We ran HSE06 on r2SCAN geometries on an O atom (neighbours In at 2.10 Å (which has 5 O), In at 2.11 Å (6 O), In at 2.11 Å (5 O); 3.02 Å from the defect) at an O vacancy holding one H (charge -1; as H on metal; the missing O was bonded to 2 In and 1 Ga; nearest metals In at 1.9 Å, In at 2.1 Å, Ga at 2.4 Å, Ga at 3.3 Å and Ga at 3.4 Å) in amorphous In-Ga-Zn oxide (In:Ga:Zn = 3:2:1) (remark: such values missed their lab check; a learned potential made the glass; it may ionize in a larger cell; metals trap two of the electrons, and in HSE06 such forms are almost never as stable as charge +1) and found that its ¹⁷O quadrupole coupling constant (C_Q) is 6.11 MHz and its ηQ is 0.11.
When the Mg_i defect in hexagonal zirconium diboride [P6/mmm, #191] is calculated with RPBE on r2SCAN geometries (remark: not checked against measurements; may not be converged with the cell's size; it pushes an atom of B off its site), the Mg defect formation energy (reference: elemental bulk Mg) is 9.92 eV.
When Mo(PF3)6* → Mo(PF3)5* + PF3* on Mo(110) precovered with 6.8 O atoms/nm² (in-plane cell area 1.75 nm²) is calculated with RPBE//rev-vdW-DF2 (remark: the clean surface's cell may differ in width; the clean surface's value is doubtful), the transition-state destabilisation relative to the clean surface, both energies referenced to the gas (positive = less stable) is -0.63 eV.
When an O atom (bonded to 2 Ga and 1 Zn; 2.63 Å from the defect) at an O vacancy holding two H (charge 0; as two H on metals; the missing O was bonded to 2 Ga and 1 Zn; nearest metals Ga at 1.8 Å, Zn at 2.0 Å, Zn at 3.0 Å, Zn at 3.1 Å and Ga at 3.2 Å) in amorphous oxide of Ga and Zn in the atomic ratio 1:1 is calculated with HSE06 on r2SCAN geometries (remark: such values missed their lab check; a learned potential made the glass; includes a lasting rearrangement of the glass), the ¹⁷O quadrupole coupling constant (C_Q) is 5.69 MHz.